When the elementary step O2* → 2O* on Ru(0001) in the presence of 9.8 CO* per nm² (periodic surface cell of 1.02 square nanometres) is calculated with harmonic transition-state theory on rev-vdW-DF2 (remark: this method missed its lab check on clean surfaces' barriers; any barrier to entering the layer is left out), the log₁₀ of the reaction probability per gas-surface collision at 300 °C, without blocking by the layer is 0.0.